First-principles data

* HfPdNi2Ge2 in P4mm, (001) in-plane biaxial strain of +1%: r2SCAN bulk resistivity at room temperature 67.4 micro-ohm cm
* θ-Al2O3 in C2/m, at 4.5 gigapascals: DD-r2SCANH calculated band-gap energy 8.66 eV [measured: Al2O3 (θ, C2/m) at ambient pressure: band gap = 7.4 eV]
* TiNbSi2As2 in P4mm: r2SCAN bulk resistivity × MFP, c direction 48.19 10⁻¹⁶ Ω m²
* RbCdTlCl6 in P312: PET-MAD-S 1.6 (machine-learned potential) (remark: without LO-TO splitting) highest optical phonon frequency at Γ 236 1/cm
* TeSe2 in C2: rVV10 cell volume per atom 29.3 A^3/atom
* Au2CuAl3 in P-3m1: TM D(E) averaged from about 0.2 eV below to about 0.2 eV above E_F 0.256 states/eV per atom
* LuNbS4 in C2/c: HLE17 harmonic mean of the directional hole effective masses 0.546 m_0
* BaRuNiO6 in P312: HSE06 cell volume per atom 13.8 A^3/atom
* L12 TaRh3, uniaxial strain ∥ [001]: +2.4%, transverse dimensions constant: HSE06 lowest zone-center optical phonon frequency (negative if imaginary) 109.5 1/cm
* Au3GaAlSb5 in R3m: HSE06 D(E) averaged from about 0.2 eV below to about 0.2 eV above E_F 0.436 states/eV per atom
* MnSi2 in P6222: r2SCAN+SOC D(E) averaged from about 0.2 eV below to about 0.2 eV above E_F 0.277 states/eV per atom, maximum spin magnetic moment on a single atom 1.191 Bohr magnetons, magnitude of the largest atomic orbital magnetic moment 0.004 Bohr magnetons
* In3GaSe4 in R3m, (0001) in-plane biaxial strain of +3%: HISS calculated band-gap energy 0.82 eV
* Ti4SeS in P-6m2, in the Hf4SeS lattice: SOGGA (remark: doubtful: the average over energy may be far from the value at the Fermi level itself, and can even change the other way) D(E) averaged from about 0.2 eV below to about 0.2 eV above E_F 0.923 states/eV per atom
* Cu2InAlSe4 in I-4, (001) in-plane biaxial strain of -0.75%: SevenNet-l3i5+D3(BJ) (machine-learned potential) strain energy per atom 0.488 meV/atom, ⟨σ_∥⟩ (tension positive) -0.463 GPa
* Re2CoGa in F-43m, in the Mn2CoGa lattice: PBEsol magnetization M 0.35 Bohr magnetons per atom
* Li4Ba2Ca2SbAs3 in Cm: r2SCAN (remark: doubtful) electron effective mass m* 0.45 m_0